Task: estimate the r²SCAN result for a Ga atom (bonded to 4 O; 3.46 Å from the defect) at an O vacancy holding one H (charge -1; as H on metal; the missing O was bonded to 3 Ga; nearest metals Ga at 1.5 Å, Ga at 1.7 Å, Ga at 2.0 Å, Ga at 3.1 Å and Ga at 3.3 Å) in amorphous form of Ga2O3 (remark: not checked against measurements; a learned potential made the glass; metals trap two of the electrons; without the cell's charged background, about 0.2 eV higher per unit of positive charge; with the core hole its sign may differ).
Answer: Ga 1s binding energy shift without final-state effects, relative to the Ga average in the defect-free film 0.06 eV and initial-state Ga 1s core-level shift (CLS) from the same atom's binding energy in the pristine structure -0.01 eV

Q: What does LC-ωPBE-D3(BJ)/SMD//B3LYP-D4 give for Ge(OGeH3)2(GeH3)-GeH3 + OH⁻ in water, Ge-Ge bond cleavage (cluster model of native-oxide-capped germanium) (3 further explicit waters, etchant at 1 mol/L, associative path) (remark: this method missed its lab check; the change with temperature is unreliable; ωB97M-V's barriers for Ge and SiGe are far above those from measured etch rates)?
A: The per-bond log10 TST rate (rate in s⁻¹) for 1 M etchant at T = 80 °C is -1.0.

Task: estimate the rev-vdW-DF2 result for the reaction Al(N(CH3)2)Cl2* → Al(N(CH3)2)Cl* + Cl* on Al/Cu-terminated η2-CuAl(001) (axes b < c < a).
Answer: breaking Al-Cl bond distance at the TS 3.45 Å, imaginary frequency of the transition state (magnitude, rigid slab) 58 cm-1, net atomic Bader charges summed over the adsorbate in the transition state -1.46 e and ZPE(TS) − ZPE(reactant state) -0.02 eV

Task: estimate the r²SCAN result for the (B_{Ga} + Mg_{Ga}) complex in wurtzite GaN (in its lowest form at each charge) (remark: not checked against measurements).
Answer: minimum principal component of the elastic dipole tensor for q = 0 (positive = expansive) -10.9 eV, intermediate eigenvalue of the elastic dipole tensor in charge state 0 (positive for lattice expansion) -5.2 eV and maximum eigenvalue of the elastic dipole tensor Pij for q = 0 (positive = expansive) 1.8 eV

Task: estimate the r2SCAN+rVV10 result for diamond(111), with one H on each top C atom, after adsorbing 1.1 HF per nm² (0.88 nm² cell) (remark: a rebuilt layer, which a real surface needn't reach; this coverage is unstable against its neighbours, or a lower structure was missed).
Answer: mean net atomic charge (Bader) of added H with 1 C neighbours -0.03 e and ⟨d(H–C)⟩ for added H bonded to 1 C 1.044 Å

Q: What does r2SCAN+rVV10 give for K-doped polar orthorhombic HfO2 (Pca2₁) with K on 6.25% of cation sites and charge-compensating vacancies on 4.69% of O sites (stress-free, one quasi-random Hf30K2O61 cell) (remark: the polar phase is strongly distorted)?
A: The effective number of nearest neighbors of K is 7.1, the d_mean(K), bond length is 2.609 Å, the effective number of nearest neighbors of Hf is 6.4, the d_mean(Hf), bond length is 2.121 Å, the effective number of nearest neighbors of O is 3.2 and the d_mean(O), bond length is 2.122 Å.

Task: estimate the r2SCAN+rVV10 result for the reaction Si-C + CH3OH → Si-OCH3 + H-C of one molecule with one Si-C bond in a-SiBCN (8 at.% H, Si28B24N54C8H10 supercell) (at one 1.81 Å bond picked as typical, with the attacked Si bonded to 2 N and 2 C, and the leaving C to 2 B and 2 Si at angles of 81°, 104° and 132° to the bond, at the transition state) (remark: the glass is a bond-switching model; other bonds change too; the attacked bond doesn't fully break).
Answer: Bader charge on the attacked Si atom 2.98 e, Bader charge on the leaving C atom -2.38 e, Bader charge of the oxygen from the molecule -1.30 e and transferred-H Bader charge 0.26 e

Task: estimate the r2SCAN+rVV10 result for a shorted capacitor of wurtzite Al0.67Sc0.33N (0001) between Al(111) electrodes (8 cation planes thick, ordered alloy with zigzag chains of the rarer cation, fcc Al strained to fit the film, abrupt single-domain model, polarized from bottom to top, with one N vacancy in the layer of cation plane 6 from the bottom, one per 55 Å², neutral cell, planes counted from the interface that the polarization points away from) (remark: not checked against measurements; an electrode reconstructed).
Answer: defect-induced band-edge shift in cation plane 1 (referenced to EF) -0.10 eV, defect-induced band-edge shift in cation plane 2 (referenced to EF) -0.22 eV, defect-induced band-edge shift in cation plane 3 (referenced to EF) -0.38 eV, defect-induced band-edge shift in cation plane 4 (referenced to EF) -0.55 eV, defect-induced band-edge shift in cation plane 5 (referenced to EF) -0.70 eV and defect-induced band-edge shift in cation plane 6 (referenced to EF) -0.88 eV

Task: estimate the LAK on r2SCAN geometries result for diamond (Fd-3m) with Sb on 3.12% of the C sites (5.5×10²¹ cm⁻³) (periodic array of neutral dopants, at the undoped r2SCAN lattice, no spin-orbit coupling) (remark: not checked against measurements).
Answer: doping-induced shift of the lowest VBM-derived level -1.997 eV, spectral weight of the lowest VBM-derived level 12 %, energy of the second-lowest VBM-derived level in the doped crystal relative to the undoped VBM 0.307 eV and spectral weight (SW) of the second lowest of the levels split from the top of the valence band 80 %

Task: estimate the HSE06 ΔSCF on r2SCAN+rVV10 geometries result for a Cl atom (bonded to In, and to Al of the surface; one of 3 alike) of intact adsorbed InCl3 on bare α-Al2O3(0001) (coverage 0.73 per nm²) (remark: its lab check passed, but had no case like this).
Answer: Cl 2p3/2 BE (vs. E_vac of the adsorbate-free surface, one-point calibration to experiment) 205.25 eV

Task: estimate the ωB97M-V/SMD//B3LYP-D4 with 12 explicit outer waters plus a DLPNO-CCSD(T) correction found without them result for the reaction [Ir(H2O)6]³⁺ + C3H3N2⁻ ⇌ [Ir(C3H4N2)(OH)(H2O)4]²⁺ + H2O in aqueous solution (ligand, in any protonation state: imidazole) (remark: the same calculation in ωB97M-V/SMD missed its lab check; the method's mean absolute error on like measurements is 2.3 log units).
Answer: lg K for complex formation at 25 °C 26.7

Q: What does HSE06 give for Se_{O} in bixbyite In2O3 (charge +1, spin 1/2, about C1 symmetry, nucleus: O with 4 In at 2.22 to 2.49 Å and 1 Se at 2.36 Å, 2.36 Å from the atom with the most spin) (remark: this charge is never the stable one)?
A: The a_iso(¹⁷O) is -114 MHz, the axial component of the ¹⁷O hyperfine tensor, (A∥ − A_iso)/2 is -57.7 MHz, the nuclear quadrupole coupling constant of ¹⁷O is -4.92 MHz, the EFG asymmetry (Vxx − Vyy)/Vzz is 0.07, the net unpaired spin inside the atomic Voronoi polyhedron is 0.356 electrons and the s-orbital spin population in the atom's PAW sphere is 0.016 electrons.

Task: estimate the one-shot HSE06 on r2SCAN+rVV10 orbitals and geometries result for an unsupported (111) nanosheet comprising 5 cationic layers of orthorhombic Pca21-HfO2 (polar axis c, with 1 × (3 O replaced by 2 N) on each face per 45 Å² cell) (remark: not checked against measurements).
Answer: Δ(E_vac − E_VBM) relative to the bare film (bulk VBM, mean of the two faces) -0.79 eV

Task: estimate the r²SCAN result for a Zn atom (bonded to 5 O; 3.48 Å from the defect) at interstitial H (charge -1; as H on metal; nearest metals Zn at 1.6 Å, Ga at 1.8 Å, Zn at 2.4 Å, Ga at 3.0 Å and Zn at 3.1 Å) in amorphous gallium zinc oxide with an atomic Ga:Zn ratio of 1:1 (remark: not checked against measurements; a learned potential made the glass; usually not the lowest form at this charge; without the cell's charged background, about 0.2 eV higher per unit of positive charge; with the core hole its sign may differ).
Answer: Zn 1s binding energy shift without final-state effects, relative to the Zn average in the defect-free film -0.40 eV and initial-state Zn 1s core-level shift (CLS) from the same atom's binding energy in the pristine structure -0.11 eV

Q: What does r2SCAN+rVV10 give for the etch step (*Si)(*SiH)2Si• + Cl2(g) → (*Si)(*SiH)2SiCl + Cl(g) (the dangling bond taking Cl from Cl2) on H-terminated Si(110) (one H per surface Si atom) (1.25 nm² cell) (remark: not checked against measurements; other bonds change too; without the halogen atom's spin-orbit coupling)?
A: The relative energy of the separated products (separated reactants = 0) is -1.66 eV and the reaction energy ΔEr (free reactants to adsorbed products, desorption excluded) is -3.38 eV.

Q: What does ωB97M-V/SMD//B3LYP-D4 give for Si(OH)2F-OH + HF + HCl in water, Si-O bond cleavage (3 further explicit waters, etchant at 1 mol/L, its parts already together, associative path) (remark: this method missed its lab check)?
A: The electronic energy ΔE of the product complex referenced to the free reactants is -81.8 kJ mol⁻¹.

Task: estimate the r²SCAN result for Pca2₁ HfO2 with Y on 6.25% and Nb on 6.25% of the cation sites ((001) film at +2% biaxial strain, one quasi-random Hf28Y2Nb2O64 cell, uniform polarization reversal with the polar and spacer layers swapping roles) (remark: the same calculation in r2SCAN+rVV10 missed its lab check; real films switch at far lower fields).
Answer: forward-switching intrinsic Ec, from the steepest gradient of the energy–polarization path 24.4 MV/cm and Ec (intrinsic, max. path slope, backward) 34.0 MV/cm

Task: estimate the optB88-vdW//rev-vdW-DF2 result for CH3OH adsorbed on the Ir(211) surface with 1.6 preadsorbed EtCp ligands per nm² (1.82 nm² cell) (remark: the same calculation in rev-vdW-DF2 missed its lab check on clean surfaces; the clean surface's cell may differ in width).
Answer: E_ads − E_ads(clean surface), positive if weaker 0.11 eV

Q: What does RPBE//rev-vdW-DF2 give for Hacac adsorbed on Al/Ru-terminated RuAl(110) (Hacac: acetylacetone (enol)) (remark: the same calculation in rev-vdW-DF2 missed its lab check)?
A: The chemisorption or physisorption energy (negative if bound) is 0.03 eV and the formation energy (gas-phase references: CH4, H2O, H2) is 6.15 eV.

Q: What does r²SCAN give for 4H-SiC (P63mc) with a substitutional Cd concentration of 1.3×10²¹/cm³ (2.78% of C lattice sites) (periodic array of neutral dopants, site beside 4 Si (hexagonal), at the undoped r2SCAN lattice, site symmetry 3m, no spin-orbit coupling) (remark: not checked against measurements; another form is close in energy, and other methods may prefer it)?
A: The theoretical energy gap change due to doping, between the band edges of host character is 0.268 eV.

Q: What does BEEF-vdW on rev-vdW-DF2 geometries give for an ordered monolayer of the amine C4H11N (R-NH2 → RNH2*, R = butyl) on bare rutile GeO2(110) (remark: not checked against measurements; sensitive to the slab's thickness; a small difference, which magnifies errors)?
A: The reaction energy per additional molecule as coverage goes from 2.80 to 3.74 nm⁻² (negative if favourable) is -0.5 eV.

Q: What does CCSD(T)//ωB97X-D3(BJ) give for the gas-phase dissociation Te(NH2)(NEt2) → Te(NEt2) + NH2 (remark: not checked against measurements)?
A: The BDE at 0 K is 2.20 eV.

Q: What does a mean-field microkinetic model on r2SCAN+rVV10//rev-vdW-DF2 (worse than guessing on published processes) give for thermal atomic layer deposition of Ti5Si3 from TiCl4 followed by SiH4 on the mixed Si/Ti-terminated Ti5Si3(0001) surface (doses: 10 Pa for 2 s then 100 Pa for 10 s, with 5 s purges) (remark: this model missed its lab check; some by-products' volatility is assumed; no growth of Ti5Si3, with solid TiH2 favoured; that may be false, as this functional puts deposition too far uphill)?
A: The net Si deposition per ALD cycle at 100 °C is 0.00 atoms/nm² and the net Ti deposition per ALD cycle at 100 °C is 0.00 atoms/nm².

Q: What does LAK on r2SCAN geometries give for an In atom (bonded to 6 O at 2.00 to 2.48 Å) in amorphous indium zinc oxide with an atomic In:Zn ratio of 1:2 (defect-free, quenched sample 6) (remark: such values missed their lab check, which had only other elements; a learned potential made the glass)?
A: The ¹¹⁵In quadrupole coupling C_Q (eQV_zz/h) is -338 MHz.

Task: estimate the rev-vdW-DF2 on r2SCAN+rVV10 geometries result for the reaction Si-H + HBr → Si-Br + H2 of one molecule with one Si-H bond in hydrogenated a-SiCN containing 21 atom % H (Si46N32C26H28 supercell) (at one 1.5 Å bond picked as typical, with the attacked Si bonded to H at 1.50, C at 1.82, C at 1.84 and C at 1.88 Å, and the leaving H to 1 Si) (remark: barely checked against measurements; the glass is a bond-switching model; other bonds change too; this glass's gap and easiest reactions may be those of defects; probably about 0.2 eV too low, to judge by coupled cluster on molecules).
Answer: reaction barrier measured from the free molecule and the empty glass 1.29 eV and activation energy relative to the molecule's lowest-energy state next to the bond 0.37 eV

Task: estimate the ωB97X-D3(BJ) result for the reactant complex of the gas-phase abstraction Ru(C2H5)Cp(CO)2 + O → Ru(C2H4)Cp(CO)2 + OH (triplet).
Answer: S − ΣS(free reactants) at 298 K, 1 bar -114.3 J/(mol K), Ru–O bond length (additional bond between the reactants) 2.52 Å, bond order (Mayer) of the additional Ru···O bonding interaction between the reactants 0.44, sum of Hirshfeld atomic charges Σq over the fragment from reactant 1 0.23 e and sum of atomic spin populations over the first reactant 0.46

Task: estimate the BEEF-vdW on rescaled rev-vdW-DF2 geometries result for S in-diffusion at the Si-terminated (021) surface of C49-TiSi2 (axes a < c < b, 1.2 S atoms/nm², from its most stable site up to 2.37 Å deep to that 2.37 to 4.73 Å deep) (remark: not checked against measurements; the real surface would probably be partly covered by its own adatoms; a host atom moved far off its site; metastable, as a structure with a displaced host atom lies over 1 eV lower).
Answer: overall electronic energy barrier (w/o ZPVE) 2.84 eV

Task: estimate the HSE06 result for the (C_{B} + V_{B}) complex in c-BN (charge -1, spin 1/2, about Cs symmetry, nucleus: B with 4 N at 1.52 to 1.59 Å, 1.52 Å from the atom with the most spin, mean of 2 alike) (remark: in a test radical the isotropic part was over 25% off the all-electron value).
Answer: isotropic component of the boron-11 hyperfine interaction -18.6 MHz and ¹¹B anisotropic hyperfine constant b (A∥ = a + 2b) 3.02 MHz

Task: estimate the G0W0@ωB97X-D3(BJ)//ωB97X-D3(BJ) result for gaseous B(iPr)Cl2 (name: dichloro(isopropyl)borane) (remark: not checked against measurements).
Answer: BE of occupied level 14 (levels counted from the highest, degeneracies grouped) 22.6 eV, BE of occupied level 15 (levels counted from the highest, degeneracies grouped) 25.1 eV, BE of occupied level 16 (levels counted from the highest, degeneracies grouped) 25.3 eV and BE of occupied level 17 (levels counted from the highest, degeneracies grouped) 26.4 eV

Q: What does DD-r2SCAN give for H_{i} in cubic Y2O3 (space group No. 206) (net spin 1 μB at charge 0 and 0 μB at charge -1, in a metastable form at charge 0) (remark: one charge is never the lowest (negative U); such values missed their lab check)?
A: The vertical photoluminescence energy for electron capture at charge 0 is 2.70 eV and the vertical absorption energy for exciting an electron from the defect at charge -1 to the conduction band is 5.73 eV.

Task: estimate the BEEF-vdW on rescaled rev-vdW-DF2 geometries result for substitutional H on a top-layer Si site of the Ru/Si-terminated CsCl-structure RuSi(110) surface (H sits at the side of the vacancy, whose formation is included) (remark: the same calculation in rev-vdW-DF2 missed its lab check on pure metals).
Answer: defect formation energy of substitutional H at Si site, referenced to gaseous ½ H2 and elemental solid Si 1.61 eV and energy of segregation from the corresponding site 4.2 Å deep to this site (negative if favorable) -0.31 eV

Q: What does r2SCAN on r2SCAN+rVV10 geometries give for an unsupported (001) slab of rutile TiO2 (space group P42/mnm) containing 10 cation layers (2×2 cell, with 4 × (O replaced by 2 F) on each face per 84 Å² cell) (remark: not checked against measurements; these methods wrongly put other TiO2 phases below rutile)?
A: The ΔEf with respect to the bulk rutile (P42/mnm) phase and free HF and H2O at 0 K is -55.5 meV per cation.